Computed values

Crystal, Space group, System, Functional, Remark, Result, measured
Hf2Ga intermetallic, "I4/mcm, tetragonal", -, PBEsol, -, heat of formation -0.4 eV/atom, -
RhPd intermetallic, "P-6m2, hexagonal", -, PBE, -, lattice parameter along the a axis 2.748 Å; lattice constant c 4.510 Å; ρ_calc 11.78 g/cc; average nearest-neighbor distance 2.748 Å; Pd–neighbour distance averaged over the 12 closest atoms 2.753 Å, -
tantalum niobium carbide (Ta2NbC3), "Immm, orthorhombic", "(001) facet, 9.5 Å thick", LDA, -, electron work function 4.4 eV, -
SrCaIr3O8, R3m, -, r2SCAN, -, "near-Fermi-level density of states (DOS, window half-width ≈ 0.4 eV) 0.451 states/eV per atom", -
TiNiCu intermetallic, "I4mm, tetragonal", "neutral antisite Ti on the Cu sublattice (Ti_{Cu}), 27-atom host supercell", optB86b-vdW, -, "near-Fermi-level density of states (DOS, window half-width ≈ 0.4 eV) 0.775 states/eV per atom", -
tin rhenium sulfide (SnReS4), "P-6m2, hexagonal", "S-site Se (Se_{S}) (next to 3 Re), substitution level 1/16", PBE+D3(BJ), -, "near-Fermi-level density of states (DOS, window half-width ≈ 0.4 eV) 0.348 states/eV per atom", -
B1 NbC, -, "(001) facet, 8.9 Å thick", LDA, -, electron work function 3.9 eV, NbC (Fm-3m): work function = 3.8 eV
Al2SeS, R3m, "sheet, 2 layers", LDA, doubtful, VBM depth below vacuum 6.0 eV, -
scandium aluminum nitride (Sc2AlN3), "Immm, orthorhombic", "(001) facet, 9.2 Å thick", PBE, -, computed band gap 1.0 eV, -
barium copper oxide (Ba2CuO3), "Immm, orthorhombic", "(001) facet, 12.9 Å thick", PBEsol, -, electron work function 1.6 eV, -
Hf3ZrS4Se4, "P3m1, trigonal", "nanosheet, 1-layer-thick film", PBE+D3(BJ), -, heat of formation -1.4 eV/atom, -
W3S4Se2, "Cm, monoclinic", "nanosheet, 2L", rev-vdW-DF2, doubtful, VBM depth below vacuum 4.8 eV, -
BeGePAs, "R3m, rhombohedral", -, PBEsol, without LO-TO splitting, highest Γ-point phonon frequency 549 cm⁻¹, -
C, "R-3m, rhombohedral", "nanosheet, 2L", r²SCAN+rVV10, -, energy of cleavage 0.4 J/m², -
SnZnSSe, R3m, "sheet, 2 layers", MS2, doubtful, VBM depth below vacuum 5.3 eV, -
ordered PbS0.8Te0.2, "C2/m, monoclinic", -, PBE, -, heat of formation -0.5 eV/atom, -
orthorhombic CaCl2, "Pnnm, orthorhombic", "(010) facet, 6.5 Å thick", r2SCAN, -, VBM depth below vacuum 8.1 eV, -
CaGeSi, "R3m, rhombohedral", "(11-20) facet, 11.8 Å thick", PBE, -, average nearest-neighbor distance 2.626 Å; film thickness measured between the outermost atomic centers 10.18 Å; shortest interatomic distance d_min 2.392 Å, -
titanium tin oxide (TiSn2O6), "C222, orthorhombic", -, PBEsol, -, ρ_calc 3.221 g/cc; average nearest-neighbor distance 1.861 Å; lattice parameter along the a axis 5.958 Å; b 10.20 Å; lattice constant c 6.470 Å; Ti–neighbour distance averaged over the 4 closest atoms 1.800 Å, -
Cd3S2Se, "P3m1, trigonal", "(11-20) facet, 4.3 Å thick", HSE06, -, VBM depth below vacuum 6.5 eV, -
inverse spinel MgGa2O4, Imma, "Sn substituting for Ga (4-fold site), 1 in 16", r2SCAN, -, lattice parameter along the a axis 5.872 Å; b 5.923 Å; lattice constant c 8.293 Å; average bond length at the dopant site (4 nearest neighbors) 2.035 Å; relative change in volume per atom 2.041 %, -
ordered Zn0.5Hg0.5Te, "P-4m2, tetragonal", -, PBEsol, -, bulk modulus K 46 GPa, -
Tl3GaAl4 intermetallic, "R-3m, rhombohedral", -, PBEsol, doubtful: the cell and its end members may not have kept one structure, "energy of mixing ΔE_mix (reference states: GaAl and TlAl, both in space group R-3m) 45.53 meV per atom", -
tetragonal WSi2, "I4/mmm, tetragonal", "(001) facet, 11.7 Å thick", PBEsol, -, surface energy σ 2.8 J/m², -